Computed values

Task: estimate the r²SCAN result for manganese in an interstitial position (Mn_i) in MgZn7Se8 in F-43m (an ordered alloy).
Answer: minimum Mn–Se interatomic distance in charge state +2 2.50 Å and minimum Mn–Zn interatomic distance in charge state +1 2.44 Å